binary-encounter-Bethe (BEB) theory on Hartree-Fock orbitals with an ωB97M-V threshold predicts that gaseous ZnH(NHtBu) (name: (tert-butylamido)hydridozinc) (remark: not checked against measurements) has an electron-impact ionization rate coefficient (Maxwellian electrons, kT = 2 eV) of 4.9e-16 m³/s, an electron-impact ionization rate coefficient (Maxwellian electrons, kT = 3 eV) of 3.4e-15 m³/s, an electron-impact ionization rate coefficient (Maxwellian electrons, kT = 5 eV) of 2.1e-14 m³/s and an electron-impact ionization rate coefficient (Maxwellian electrons, kT = 10 eV) of 1.1e-13 m³/s.

binary-encounter-Bethe (BEB) theory on Hartree-Fock orbitals with an ωB97M-V threshold gives gaseous V(NH2)3 (name: triamidovanadium) (remark: not checked against measurements; Hartree-Fock's electronic state may differ from DFT's) an electron-impact ionization rate coefficient (Maxwellian electrons, kT = 2 eV) of 4.8e-16 m³/s, an electron-impact ionization rate coefficient (Maxwellian electrons, kT = 3 eV) of 3.1e-15 m³/s, an electron-impact ionization rate coefficient (Maxwellian electrons, kT = 5 eV) of 1.7e-14 m³/s and an electron-impact ionization rate coefficient (Maxwellian electrons, kT = 10 eV) of 8.3e-14 m³/s.

binary-encounter-Bethe (BEB) theory on Hartree-Fock orbitals with an ωB97M-V threshold predicts that gaseous SiF(NH3) (name: amminefluorosilicon) (remark: not checked against measurements) has an electron-impact ionization rate coefficient (Maxwellian electrons, kT = 2 eV) of 1.7e-15 m³/s, an electron-impact ionization rate coefficient (Maxwellian electrons, kT = 3 eV) of 6.5e-15 m³/s, an electron-impact ionization rate coefficient (Maxwellian electrons, kT = 5 eV) of 2.3e-14 m³/s and an electron-impact ionization rate coefficient (Maxwellian electrons, kT = 10 eV) of 7.6e-14 m³/s.

binary-encounter-Bethe (BEB) theory on Hartree-Fock orbitals with an ωB97M-V threshold predicts that gaseous IrCp(C2H4)2 (name: (cyclopentadienyl)bis(ethylene)iridium) (remark: not checked against measurements; Hartree-Fock's electronic state may differ from DFT's) has an electron-impact ionization rate coefficient (Maxwellian electrons, kT = 2 eV) of 1.2e-15 m³/s, an electron-impact ionization rate coefficient (Maxwellian electrons, kT = 3 eV) of 7.6e-15 m³/s, an electron-impact ionization rate coefficient (Maxwellian electrons, kT = 5 eV) of 4.2e-14 m³/s and an electron-impact ionization rate coefficient (Maxwellian electrons, kT = 10 eV) of 2e-13 m³/s.

binary-encounter-Bethe (BEB) theory on Hartree-Fock orbitals with an ωB97M-V threshold predicts that gaseous HfCl(OH)2 (name: chlorodihydroxohafnium) (remark: not checked against measurements; Hartree-Fock's electronic state may differ from DFT's) has an electron-impact ionization rate coefficient (Maxwellian electrons, kT = 2 eV) of 6e-16 m³/s, an electron-impact ionization rate coefficient (Maxwellian electrons, kT = 3 eV) of 3.3e-15 m³/s, an electron-impact ionization rate coefficient (Maxwellian electrons, kT = 5 eV) of 1.7e-14 m³/s and an electron-impact ionization rate coefficient (Maxwellian electrons, kT = 10 eV) of 8e-14 m³/s.

binary-encounter-Bethe (BEB) theory on Hartree-Fock orbitals with an ωB97M-V threshold predicts that gaseous HCNH (name: iminomethyl radical) (remark: not checked against measurements) has an electron-impact ionization rate coefficient (Maxwellian electrons, kT = 2 eV) of 1.3e-16 m³/s, an electron-impact ionization rate coefficient (Maxwellian electrons, kT = 3 eV) of 9.1e-16 m³/s, an electron-impact ionization rate coefficient (Maxwellian electrons, kT = 5 eV) of 5.5e-15 m³/s and an electron-impact ionization rate coefficient (Maxwellian electrons, kT = 10 eV) of 2.8e-14 m³/s.

binary-encounter-Bethe (BEB) theory on Hartree-Fock orbitals with an ωB97M-V threshold gives gaseous PdH2 (name: palladium dihydride) (remark: not checked against measurements; Hartree-Fock's electronic state may differ from DFT's; a species has a lower, rearranged form) an electron-impact ionization rate coefficient (Maxwellian electrons, kT = 2 eV) of 1.8e-16 m³/s, an electron-impact ionization rate coefficient (Maxwellian electrons, kT = 3 eV) of 1.4e-15 m³/s, an electron-impact ionization rate coefficient (Maxwellian electrons, kT = 5 eV) of 8.8e-15 m³/s and an electron-impact ionization rate coefficient (Maxwellian electrons, kT = 10 eV) of 4.3e-14 m³/s.

binary-encounter-Bethe (BEB) theory on Hartree-Fock orbitals with an ωB97M-V threshold gives gaseous WO2(NEtMe)2 (name: bis(ethylmethylamido)dioxotungsten) (remark: not checked against measurements; Hartree-Fock's electronic state may differ from DFT's) an electron-impact ionization rate coefficient (Maxwellian electrons, kT = 2 eV) of 4.7e-16 m³/s, an electron-impact ionization rate coefficient (Maxwellian electrons, kT = 3 eV) of 3.7e-15 m³/s, an electron-impact ionization rate coefficient (Maxwellian electrons, kT = 5 eV) of 2.6e-14 m³/s and an electron-impact ionization rate coefficient (Maxwellian electrons, kT = 10 eV) of 1.5e-13 m³/s.

binary-encounter-Bethe (BEB) theory on Hartree-Fock orbitals with an ωB97M-V threshold predicts that gaseous TiI3 (name: titanium triiodide) (remark: not checked against measurements; its ionization threshold is unsure; Hartree-Fock's electronic state may differ from DFT's) has an electron-impact ionization rate coefficient (Maxwellian electrons, kT = 2 eV) of 8.4e-16 m³/s, an electron-impact ionization rate coefficient (Maxwellian electrons, kT = 3 eV) of 6.4e-15 m³/s, an electron-impact ionization rate coefficient (Maxwellian electrons, kT = 5 eV) of 3.7e-14 m³/s and an electron-impact ionization rate coefficient (Maxwellian electrons, kT = 10 eV) of 1.6e-13 m³/s.

binary-encounter-Bethe (BEB) theory on Hartree-Fock orbitals with an ωB97M-V threshold gives gaseous Al(CF3)3 (name: tris(trifluoromethyl)aluminium) (remark: not checked against measurements) an electron-impact ionization rate coefficient (Maxwellian electrons, kT = 2 eV) of 5e-17 m³/s, an electron-impact ionization rate coefficient (Maxwellian electrons, kT = 3 eV) of 6e-16 m³/s, an electron-impact ionization rate coefficient (Maxwellian electrons, kT = 5 eV) of 6.2e-15 m³/s and an electron-impact ionization rate coefficient (Maxwellian electrons, kT = 10 eV) of 5.2e-14 m³/s.

binary-encounter-Bethe (BEB) theory on Hartree-Fock orbitals with an ωB97M-V threshold gives gaseous AsO2Br (name: bromodioxoarsenic) (remark: not checked against measurements) an electron-impact ionization rate coefficient (Maxwellian electrons, kT = 2 eV) of 8.6e-17 m³/s, an electron-impact ionization rate coefficient (Maxwellian electrons, kT = 3 eV) of 1e-15 m³/s, an electron-impact ionization rate coefficient (Maxwellian electrons, kT = 5 eV) of 8.4e-15 m³/s and an electron-impact ionization rate coefficient (Maxwellian electrons, kT = 10 eV) of 5.1e-14 m³/s.

binary-encounter-Bethe (BEB) theory on Hartree-Fock orbitals with an ωB97M-V threshold gives gaseous VH (name: vanadium monohydride) (remark: not checked against measurements; Hartree-Fock's electronic state may differ from DFT's) an electron-impact ionization rate coefficient (Maxwellian electrons, kT = 2 eV) of 8.7e-16 m³/s, an electron-impact ionization rate coefficient (Maxwellian electrons, kT = 3 eV) of 4.1e-15 m³/s, an electron-impact ionization rate coefficient (Maxwellian electrons, kT = 5 eV) of 1.6e-14 m³/s and an electron-impact ionization rate coefficient (Maxwellian electrons, kT = 10 eV) of 5.6e-14 m³/s.

binary-encounter-Bethe (BEB) theory on Hartree-Fock orbitals with an ωB97M-V threshold gives gaseous C2H3 (name: vinyl radical) (remark: not checked against measurements) an electron-impact ionization rate coefficient (Maxwellian electrons, kT = 2 eV) of 2.1e-16 m³/s, an electron-impact ionization rate coefficient (Maxwellian electrons, kT = 3 eV) of 1.4e-15 m³/s, an electron-impact ionization rate coefficient (Maxwellian electrons, kT = 5 eV) of 8.1e-15 m³/s and an electron-impact ionization rate coefficient (Maxwellian electrons, kT = 10 eV) of 3.8e-14 m³/s.

binary-encounter-Bethe (BEB) theory on Hartree-Fock orbitals with an ωB97M-V threshold predicts that gaseous YCl2(NEtMe) (name: dichloro(ethylmethylamido)yttrium) (remark: not checked against measurements; Hartree-Fock's electronic state may differ from DFT's) has an electron-impact ionization rate coefficient (Maxwellian electrons, kT = 2 eV) of 5.4e-16 m³/s, an electron-impact ionization rate coefficient (Maxwellian electrons, kT = 3 eV) of 4.2e-15 m³/s, an electron-impact ionization rate coefficient (Maxwellian electrons, kT = 5 eV) of 2.7e-14 m³/s and an electron-impact ionization rate coefficient (Maxwellian electrons, kT = 10 eV) of 1.4e-13 m³/s.

binary-encounter-Bethe (BEB) theory on Hartree-Fock orbitals with an ωB97M-V threshold gives gaseous AlF(NH2)2 (name: diamidofluoroaluminium) (remark: not checked against measurements) an electron-impact ionization rate coefficient (Maxwellian electrons, kT = 2 eV) of 1.7e-16 m³/s, an electron-impact ionization rate coefficient (Maxwellian electrons, kT = 3 eV) of 1.4e-15 m³/s, an electron-impact ionization rate coefficient (Maxwellian electrons, kT = 5 eV) of 9.3e-15 m³/s and an electron-impact ionization rate coefficient (Maxwellian electrons, kT = 10 eV) of 5.1e-14 m³/s.

binary-encounter-Bethe (BEB) theory on Hartree-Fock orbitals with an ωB97M-V threshold predicts that gaseous P(vinyl)2 (name: divinylphosphorus) (remark: not checked against measurements) has an electron-impact ionization rate coefficient (Maxwellian electrons, kT = 2 eV) of 6.6e-16 m³/s, an electron-impact ionization rate coefficient (Maxwellian electrons, kT = 3 eV) of 4e-15 m³/s, an electron-impact ionization rate coefficient (Maxwellian electrons, kT = 5 eV) of 2.1e-14 m³/s and an electron-impact ionization rate coefficient (Maxwellian electrons, kT = 10 eV) of 9.9e-14 m³/s.

binary-encounter-Bethe (BEB) theory on Hartree-Fock orbitals with an ωB97M-V threshold predicts that gaseous Pd(acac) (name: (acetylacetonato)palladium) (remark: not checked against measurements; its ionization threshold is unsure; Hartree-Fock's electronic state may differ from DFT's) has an electron-impact ionization rate coefficient (Maxwellian electrons, kT = 2 eV) of 5.9e-16 m³/s, an electron-impact ionization rate coefficient (Maxwellian electrons, kT = 3 eV) of 4.1e-15 m³/s, an electron-impact ionization rate coefficient (Maxwellian electrons, kT = 5 eV) of 2.5e-14 m³/s and an electron-impact ionization rate coefficient (Maxwellian electrons, kT = 10 eV) of 1.3e-13 m³/s.

binary-encounter-Bethe (BEB) theory on Hartree-Fock orbitals with an ωB97M-V threshold predicts that gaseous Rh(NH3) (name: amminerhodium) (remark: not checked against measurements; Hartree-Fock's electronic state may differ from DFT's) has an electron-impact ionization rate coefficient (Maxwellian electrons, kT = 2 eV) of 2e-15 m³/s, an electron-impact ionization rate coefficient (Maxwellian electrons, kT = 3 eV) of 8e-15 m³/s, an electron-impact ionization rate coefficient (Maxwellian electrons, kT = 5 eV) of 2.9e-14 m³/s and an electron-impact ionization rate coefficient (Maxwellian electrons, kT = 10 eV) of 9.5e-14 m³/s.

binary-encounter-Bethe (BEB) theory on Hartree-Fock orbitals with an ωB97M-V threshold gives gaseous pyrrolidine (remark: not checked against measurements) an electron-impact ionization rate coefficient (Maxwellian electrons, kT = 2 eV) of 2.7e-16 m³/s, an electron-impact ionization rate coefficient (Maxwellian electrons, kT = 3 eV) of 2.2e-15 m³/s, an electron-impact ionization rate coefficient (Maxwellian electrons, kT = 5 eV) of 1.5e-14 m³/s and an electron-impact ionization rate coefficient (Maxwellian electrons, kT = 10 eV) of 8e-14 m³/s.

binary-encounter-Bethe (BEB) theory on Hartree-Fock orbitals with an ωB97M-V threshold predicts that gaseous SnCl3(NHtBu) (name: (tert-butylamido)trichlorotin) (remark: not checked against measurements) has an electron-impact ionization rate coefficient (Maxwellian electrons, kT = 2 eV) of 3.5e-16 m³/s, an electron-impact ionization rate coefficient (Maxwellian electrons, kT = 3 eV) of 3.4e-15 m³/s, an electron-impact ionization rate coefficient (Maxwellian electrons, kT = 5 eV) of 2.6e-14 m³/s and an electron-impact ionization rate coefficient (Maxwellian electrons, kT = 10 eV) of 1.5e-13 m³/s.

binary-encounter-Bethe (BEB) theory on Hartree-Fock orbitals with an ωB97M-V threshold gives gaseous Ti(vinyl)4 (name: tetravinyltitanium) (remark: not checked against measurements; Hartree-Fock's electronic state may differ from DFT's) an electron-impact ionization rate coefficient (Maxwellian electrons, kT = 2 eV) of 7.1e-16 m³/s, an electron-impact ionization rate coefficient (Maxwellian electrons, kT = 3 eV) of 5.5e-15 m³/s, an electron-impact ionization rate coefficient (Maxwellian electrons, kT = 5 eV) of 3.4e-14 m³/s and an electron-impact ionization rate coefficient (Maxwellian electrons, kT = 10 eV) of 1.7e-13 m³/s.

binary-encounter-Bethe (BEB) theory on Hartree-Fock orbitals with an ωB97M-V threshold predicts that gaseous XeF3 (name: xenon trifluoride) (remark: not checked against measurements; its ionization threshold is unsure) has an electron-impact ionization rate coefficient (Maxwellian electrons, kT = 2 eV) of 3e-17 m³/s, an electron-impact ionization rate coefficient (Maxwellian electrons, kT = 3 eV) of 4e-16 m³/s, an electron-impact ionization rate coefficient (Maxwellian electrons, kT = 5 eV) of 4.1e-15 m³/s and an electron-impact ionization rate coefficient (Maxwellian electrons, kT = 10 eV) of 3e-14 m³/s.

binary-encounter-Bethe (BEB) theory on Hartree-Fock orbitals with an ωB97M-V threshold gives gaseous HfOI (name: iodooxohafnium) (remark: not checked against measurements; Hartree-Fock's electronic state may differ from DFT's) an electron-impact ionization rate coefficient (Maxwellian electrons, kT = 2 eV) of 7.8e-16 m³/s, an electron-impact ionization rate coefficient (Maxwellian electrons, kT = 3 eV) of 4.7e-15 m³/s, an electron-impact ionization rate coefficient (Maxwellian electrons, kT = 5 eV) of 2.4e-14 m³/s and an electron-impact ionization rate coefficient (Maxwellian electrons, kT = 10 eV) of 9.9e-14 m³/s.

binary-encounter-Bethe (BEB) theory on Hartree-Fock orbitals with an ωB97M-V threshold gives gaseous NHCl2 (name: dichloroamine) (remark: not checked against measurements) an electron-impact ionization rate coefficient (Maxwellian electrons, kT = 2 eV) of 1.5e-16 m³/s, an electron-impact ionization rate coefficient (Maxwellian electrons, kT = 3 eV) of 1.4e-15 m³/s, an electron-impact ionization rate coefficient (Maxwellian electrons, kT = 5 eV) of 9.8e-15 m³/s and an electron-impact ionization rate coefficient (Maxwellian electrons, kT = 10 eV) of 5.4e-14 m³/s.

binary-encounter-Bethe (BEB) theory on Hartree-Fock orbitals with an ωB97M-V threshold gives gaseous ZnEt2(NCMe) (name: (acetonitrile)diethylzinc) (remark: not checked against measurements) an electron-impact ionization rate coefficient (Maxwellian electrons, kT = 2 eV) of 7.3e-16 m³/s, an electron-impact ionization rate coefficient (Maxwellian electrons, kT = 3 eV) of 4.9e-15 m³/s, an electron-impact ionization rate coefficient (Maxwellian electrons, kT = 5 eV) of 2.9e-14 m³/s and an electron-impact ionization rate coefficient (Maxwellian electrons, kT = 10 eV) of 1.4e-13 m³/s.

binary-encounter-Bethe (BEB) theory on Hartree-Fock orbitals with an ωB97M-V threshold gives gaseous MoCl5 (name: molybdenum pentachloride) (remark: not checked against measurements; its ionization threshold is unsure; Hartree-Fock's electronic state may differ from DFT's) an electron-impact ionization rate coefficient (Maxwellian electrons, kT = 2 eV) of 2.6e-16 m³/s, an electron-impact ionization rate coefficient (Maxwellian electrons, kT = 3 eV) of 2.7e-15 m³/s, an electron-impact ionization rate coefficient (Maxwellian electrons, kT = 5 eV) of 2.1e-14 m³/s and an electron-impact ionization rate coefficient (Maxwellian electrons, kT = 10 eV) of 1.2e-13 m³/s.

binary-encounter-Bethe (BEB) theory on Hartree-Fock orbitals with an ωB97M-V threshold gives gaseous Ge(NHMe)(NEtMe) (name: (ethylmethylamido)(methylamido)germanium) (remark: not checked against measurements) an electron-impact ionization rate coefficient (Maxwellian electrons, kT = 2 eV) of 1.1e-15 m³/s, an electron-impact ionization rate coefficient (Maxwellian electrons, kT = 3 eV) of 6.4e-15 m³/s, an electron-impact ionization rate coefficient (Maxwellian electrons, kT = 5 eV) of 3.3e-14 m³/s and an electron-impact ionization rate coefficient (Maxwellian electrons, kT = 10 eV) of 1.5e-13 m³/s.

binary-encounter-Bethe (BEB) theory on Hartree-Fock orbitals with an ωB97M-V threshold predicts that gaseous SeF3 (name: selenium trifluoride) (remark: not checked against measurements) has an electron-impact ionization rate coefficient (Maxwellian electrons, kT = 2 eV) of 2.9e-17 m³/s, an electron-impact ionization rate coefficient (Maxwellian electrons, kT = 3 eV) of 3.4e-16 m³/s, an electron-impact ionization rate coefficient (Maxwellian electrons, kT = 5 eV) of 3.2e-15 m³/s and an electron-impact ionization rate coefficient (Maxwellian electrons, kT = 10 eV) of 2.4e-14 m³/s.

binary-encounter-Bethe (BEB) theory on Hartree-Fock orbitals with an ωB97M-V threshold predicts that gaseous Hf(NH2)2(NMe2)2 (name: diamidobis(dimethylamido)hafnium) (remark: not checked against measurements; Hartree-Fock's electronic state may differ from DFT's) has an electron-impact ionization rate coefficient (Maxwellian electrons, kT = 2 eV) of 8.9e-16 m³/s, an electron-impact ionization rate coefficient (Maxwellian electrons, kT = 3 eV) of 5.9e-15 m³/s, an electron-impact ionization rate coefficient (Maxwellian electrons, kT = 5 eV) of 3.5e-14 m³/s and an electron-impact ionization rate coefficient (Maxwellian electrons, kT = 10 eV) of 1.7e-13 m³/s.

binary-encounter-Bethe (BEB) theory on Hartree-Fock orbitals with an ωB97M-V threshold predicts that gaseous InMe3(OH2) (name: aquatrimethylindium) (remark: not checked against measurements) has an electron-impact ionization rate coefficient (Maxwellian electrons, kT = 2 eV) of 6.3e-16 m³/s, an electron-impact ionization rate coefficient (Maxwellian electrons, kT = 3 eV) of 4.2e-15 m³/s, an electron-impact ionization rate coefficient (Maxwellian electrons, kT = 5 eV) of 2.4e-14 m³/s and an electron-impact ionization rate coefficient (Maxwellian electrons, kT = 10 eV) of 1.1e-13 m³/s.

binary-encounter-Bethe (BEB) theory on Hartree-Fock orbitals with an ωB97M-V threshold gives gaseous AlMe2(NiPr2) (name: (diisopropylamido)dimethylaluminium) (remark: not checked against measurements) an electron-impact ionization rate coefficient (Maxwellian electrons, kT = 2 eV) of 7e-16 m³/s, an electron-impact ionization rate coefficient (Maxwellian electrons, kT = 3 eV) of 5.1e-15 m³/s, an electron-impact ionization rate coefficient (Maxwellian electrons, kT = 5 eV) of 3.3e-14 m³/s and an electron-impact ionization rate coefficient (Maxwellian electrons, kT = 10 eV) of 1.8e-13 m³/s.

binary-encounter-Bethe (BEB) theory on Hartree-Fock orbitals with an ωB97M-V threshold gives gaseous Sn(OMe)2 (name: dimethoxotin) (remark: not checked against measurements) an electron-impact ionization rate coefficient (Maxwellian electrons, kT = 2 eV) of 3.1e-16 m³/s, an electron-impact ionization rate coefficient (Maxwellian electrons, kT = 3 eV) of 2.5e-15 m³/s, an electron-impact ionization rate coefficient (Maxwellian electrons, kT = 5 eV) of 1.6e-14 m³/s and an electron-impact ionization rate coefficient (Maxwellian electrons, kT = 10 eV) of 8.3e-14 m³/s.